Computed values

| Crystal | Space group | Theory | Result |
|---|---|---|---|
| tetragonal WNi6Zn | No. 123 | r²SCAN | distance between nearest nickel atoms 2.50 Å; first-neighbor distance r(W–Ni) 2.50 Å; first-neighbor distance r(Ni–Zn) 2.52 Å |
| tetragonal NiRh3Pt4 | No. 139 | r²SCAN | first-neighbor distance r(Ni–Pt) 2.70 Å; first-neighbor distance r(Rh–Pt) 2.70 Å; distance between nearest rhodium atoms 2.72 Å |
| monoclinic Ni2Pd4Cu3 | No. 12 | r²SCAN | first-neighbor distance r(Ni–Pd) 2.53 Å; first-neighbor distance r(Pd–Cu) 2.56 Å; first-neighbor distance r(Ni–Cu) 2.57 Å |
| SmCoAsO | P4/nmm | r²SCAN | first-neighbor distance r(Sm–O) 2.29 Å; first-neighbor distance r(Co–As) 2.30 Å |
| trigonal Na2CoAuH6 | No. 164 | r²SCAN | first-neighbor distance r(Co–H) 1.54 Å; first-neighbor distance r(Au–H) 2.12 Å; first-neighbor distance r(Na–H) 2.40 Å |
| monoclinic Na2YSbTe4 | No. 10 | r2SCAN+rVV10 | first-neighbor distance r(Sb–Te) 3.07 Å; first-neighbor distance r(Y–Te) 3.08 Å; first-neighbor distance r(Na–Te) 3.21 Å |
| tetragonal TiTaCu | No. 129 | r²SCAN | distance between nearest copper atoms 2.60 Å; first-neighbor distance r(Ti–Cu) 2.66 Å; distance between nearest tantalum atoms 2.81 Å |
| Pd2Se3S | C2/m | r2SCAN+rVV10 | first-neighbor distance r(Pd–S) 2.42 Å; first-neighbor distance r(Pd–Se) 2.51 Å |
| La8AuIn2 | C2/m | r²SCAN | first-neighbor distance r(La–Au) 3.11 Å; distance between nearest lanthanum atoms 3.23 Å; first-neighbor distance r(La–In) 3.36 Å |
| tetragonal Y2RhIn8 | No. 123 | r²SCAN | first-neighbor distance r(Rh–In) 2.74 Å; distance between nearest indium atoms 2.96 Å; first-neighbor distance r(Y–In) 3.23 Å |
| rhombohedral K2Pd(OH)6 | No. 148 | r²SCAN | first-neighbor distance r(O–H) 0.98 Å; first-neighbor distance r(Pd–O) 2.01 Å; first-neighbor distance r(K–O) 2.75 Å |
| monoclinic CsCr(AsO4)2 | No. 12 | r2SCAN+U | first-neighbor distance r(As–O) 1.63 Å; first-neighbor distance r(Cr–O) 1.85 Å; first-neighbor distance r(Cs–O) 3.07 Å |
| orthorhombic MgFe3B4 | No. 63 | r²SCAN | distance between nearest boron atoms 1.88 Å; first-neighbor distance r(Fe–B) 2.04 Å; first-neighbor distance r(Mg–B) 2.48 Å |
| Pd8GaAl2 | C2/m | r²SCAN | first-neighbor distance r(Pd–Al) 2.47 Å; first-neighbor distance r(Pd–Ga) 2.49 Å |
| trigonal Nb3SI3Br3Cl | No. 156 | r2SCAN+rVV10 | first-neighbor distance r(Nb–S) 2.39 Å; first-neighbor distance r(Nb–Br) 2.57 Å; first-neighbor distance r(Nb–Cl) 2.80 Å; first-neighbor distance r(Nb–I) 2.87 Å |
| C6H14Mo2N2O8S4Zn | P21 | r2SCAN+rVV10 | first-neighbor distance r(Zn–O) 2.01 Å; first-neighbor distance r(Mo–S) 2.32 Å |
| rhombohedral Tl2RhCl6 | No. 148 | r2SCAN+rVV10 | first-neighbor distance r(Rh–Cl) 2.32 Å; first-neighbor distance r(Tl–Cl) 3.18 Å |
| trigonal Ba3ScTi2O8 | No. 164 | r2SCAN+U | first-neighbor distance r(Ti–O) 1.78 Å; first-neighbor distance r(Sc–O) 2.14 Å; first-neighbor distance r(Ba–O) 2.47 Å |
| monoclinic Pr3Os2O10 | No. 12 | r²SCAN | first-neighbor distance r(Os–O) 1.90 Å; first-neighbor distance r(Pr–O) 2.39 Å |
| monoclinic Na3NpGe2Te6 | No. 12 | r2SCAN+rVV10 | first-neighbor distance r(Ge–Te) 2.97 Å; first-neighbor distance r(Np–Te) 3.03 Å; first-neighbor distance r(Na–Te) 3.17 Å |
| cubic Cs2YbInI6 | No. 225 | r2SCAN+rVV10 | first-neighbor distance r(Yb–I) 3.01 Å; first-neighbor distance r(In–I) 3.12 Å; first-neighbor distance r(Cs–I) 4.34 Å |
| trigonal Pt3Al2 | No. 164 | r²SCAN | first-neighbor distance r(Pt–Al) 2.51 Å |
| tetragonal LaIr4In6 | No. 121 | r²SCAN | first-neighbor distance r(Ir–In) 2.62 Å; first-neighbor distance r(La–Ir) 3.27 Å |
| NaHgPaCl6 | P-31c | r2SCAN+rVV10 | first-neighbor distance r(Pa–Cl) 2.56 Å; first-neighbor distance r(Na–Cl) 2.77 Å; first-neighbor distance r(Hg–Cl) 3.53 Å |
| Pd | I4/mmm | r²SCAN | distance between nearest palladium atoms 2.70 Å |
| triclinic C20H22F4I2N4O2 | No. 2 | r2SCAN+rVV10 | first-neighbor distance r(C–I) 2.19 Å |
| tetragonal Ga5Al2 | No. 127 | r²SCAN | first-neighbor distance r(Ga–Al) 2.78 Å |
| monoclinic Zn4MnS5 | No. 8 | r²SCAN | first-neighbor distance r(Zn–S) 2.33 Å; first-neighbor distance r(Mn–S) 2.39 Å |
| monoclinic Sr3Ce2PuN6 | No. 12 | r²SCAN | first-neighbor distance r(Pu–N) 2.36 Å; first-neighbor distance r(Ce–N) 2.43 Å; first-neighbor distance r(Sr–N) 2.71 Å |
| triclinic YPSe3S | No. 2 | r2SCAN+rVV10 | first-neighbor distance r(P–S) 2.01 Å; first-neighbor distance r(P–Se) 2.22 Å; first-neighbor distance r(Y–S) 2.72 Å |
| orthorhombic Y2PSe | No. 59 | r²SCAN | first-neighbor distance r(Y–P) 2.74 Å; first-neighbor distance r(Y–Se) 2.86 Å |
| triclinic Mg4In3Bi2 | No. 2 | r2SCAN+rVV10 | first-neighbor distance r(Mg–Bi) 3.06 Å; first-neighbor distance r(Mg–In) 3.09 Å; distance between nearest indium atoms 3.15 Å |